DFT results

## Rh1 Sn2 (space group I4/mcm, no. 140), relaxed using the r2SCAN functional
PBEsol + Boltzmann transport with a constant mean free path results
remark: the same calculation in r2SCAN missed its lab check
apparent carrier density from the size of the mean Hall coefficient at 295 K: 9.55 ×10²² cm⁻³
Hall mobility at 295 K per nm of mean free path: 0.441 cm²/(V s)

## regular O site near the interface between amorphous InGaZn4O7 and amorphous HfO2 on top of it, 1.8 Å into the amorphous HfO2 from interface 1, total charge +1, reaction: O-H → H on another O, sought towards the channel's middle
r²SCAN results
remark: one path at one site in one model; not checked against measurements
forward barrier: 0.36 eV
reverse barrier: 0.34 eV
reaction energy (final less initial state): 0.03 eV

## O vacancy near the interface of SiO2 on Si-strained Si0.75Ge0.25(001), 2.0 Å into the amorphous SiO2 from interface 1, total charge 0, reaction: Si-Si + H2 → Si-H + H-Si
HISS results
remark: one path at one site in one model; may include a change elsewhere in the stack; the reactants have a lower arrangement; not checked against measurements
forward barrier: 1.91 eV
reaction energy (final less initial state): -0.87 eV

## amorphous SiO2 with 4.1 OH per nm², N atom (in C6H6N; bonded to H and C, and to Si of the surface) of the adsorbed product of the step OH* + aniline → NHPh* + H2O, coverage 0.69 per nm²
PBEsol ΔSCF on r²SCAN+rVV10 geometries results
remark: not checked against measurements; one small patch, and a learned potential made the glass; the surface is metastable, as it has a lower form; the product may have lower forms
core-level N 1s binding-energy shift (relative to N bonded to 2 H and C in gaseous aniline): -0.69 eV